DFT results

Q: What does r²SCAN+rVV10 give for manganese bismuth telluride in R-3m (remark: may be too low, without LO-TO splitting)?
A: The highest phonon frequency is 161 cm-1.

Q: What does r²SCAN give for La₂Ti₂SiO₉ in C2/m?
A: The highest phonon frequency is 1090 cm-1 and the highest longitudinal phonon frequency at gamma is 1090 cm-1.

Task: estimate the r²SCAN+U result for MnHfO₃ in R-3.
Answer: highest phonon frequency 679 cm-1, highest longitudinal phonon frequency at gamma 667 cm-1, mean phonon frequency 325 cm-1, Debye temperature of the mean phonon frequency 623 K, widest phonon gap 0 cm-1 and zero point energy 60.4 meV/atom

Q: What does r²SCAN give for SmMgIn in P-62m?
A: The highest phonon frequency is 270 cm-1, the mean phonon frequency is 133 cm-1, the Debye temperature of the mean phonon frequency is 256 K, the widest phonon gap is 45 cm-1, the zero point energy is 24.8 meV/atom and the isochoric specific heat at 298 K is 0.248 J/(g K).

Task: estimate the r²SCAN result for ScGaS₃ in Pnma.
Answer: highest phonon frequency 415 cm-1, highest longitudinal phonon frequency at gamma 415 cm-1, mean phonon frequency 229 cm-1, Debye temperature of the mean phonon frequency 440 K, widest phonon gap 0 cm-1 and zero point energy 42.7 meV/atom

Task: estimate the r²SCAN+rVV10 result for Lu(OH)2Cl in P21/m.
Answer: highest phonon frequency 3714 cm-1, highest longitudinal phonon frequency at gamma 3714 cm-1, mean phonon frequency 750 cm-1, Debye temperature of the mean phonon frequency 1438 K, widest phonon gap 2775 cm-1 and zero point energy 139.4 meV/atom

Q: What does r²SCAN+rVV10 give for Ba₂InAlSe₅ in Cmc2₁?
A: The highest phonon frequency is 407 cm-1, the highest longitudinal phonon frequency at gamma is 407 cm-1, the mean phonon frequency is 136 cm-1, the Debye temperature of the mean phonon frequency is 261 K, the widest phonon gap is 77 cm-1 and the zero point energy is 25.3 meV/atom.

Q: What does r²SCAN+U give for BiCoIrO₆ in P4₂nm (remark: may be too low, without LO-TO splitting)?
A: The highest phonon frequency is 706 cm-1.

Task: estimate the r²SCAN result for Sr₂RhIrO₈ in P-1 (remark: may be too low, without LO-TO splitting).
Answer: highest phonon frequency 802 cm-1

Task: estimate the r²SCAN+U result for Sm2Co(SO4)2(TeO3)2 in P-1.
Answer: highest phonon frequency 1223 cm-1, highest longitudinal phonon frequency at gamma 1222 cm-1, mean phonon frequency 422 cm-1, Debye temperature of the mean phonon frequency 809 K, widest phonon gap 204 cm-1 and zero point energy 78.4 meV/atom

Q: What does r²SCAN give for LiAsO3 in C2/c?
A: The highest phonon frequency is 1006 cm-1, the highest longitudinal phonon frequency at gamma is 995 cm-1, the mean phonon frequency is 414 cm-1, the Debye temperature of the mean phonon frequency is 795 K, the widest phonon gap is 139 cm-1 and the zero point energy is 77.0 meV/atom.

Q: What does r²SCAN+rVV10 give for RbCdAuS2 in Pcca?
A: The highest phonon frequency is 350 cm-1, the mean phonon frequency is 140 cm-1, the Debye temperature of the mean phonon frequency is 268 K, the widest phonon gap is 69 cm-1, the zero point energy is 26.0 meV/atom and the isochoric specific heat at 298 K is 0.257 J/(g K).